DFT results

formula & method & remark & result \\
\hline
elementary step CHCHCCH* → CHCHC* + CH* on θ-CuAl2(001) with Al termination & optB88-vdW//rev-vdW-DF2 & not checked against measurements & reaction energy at infinite separation of the adsorbed species -0.50 eV \\
loss of H⁻ from SnH2(NH3) on gas-phase electron attachment to leave neutral SnH(NH3) & ωB97M-V//ωB97X-D3(BJ) & not checked against measurements & thermochemical reaction threshold ΔE(0 K) 2.01 eV \\